DFT results

crystal; system; method; remark; log10 of the rate constant in s⁻¹ from the adsorbed state at 100 °C; log10 of the rate constant in s⁻¹ from the adsorbed state at 200 °C; log10 of the rate constant in s⁻¹ from the adsorbed state at 300 °C; log10 of the rate constant in s⁻¹ from the adsorbed state at 400 °C
α-cristobalite SiO2(101) with 4.9 single silanols per nm²; reaction O-H* + Mo(NtBu)2(NMe2)2 → O-Mo(NtBu)(NHtBu)(NMe2)2* (addition across a double bond), 1.63 nm² cell; transition-state theory on ωB97M-V//r²SCAN+rVV10; not checked against measurements; 7.6; 8.7; 9.4; 9.8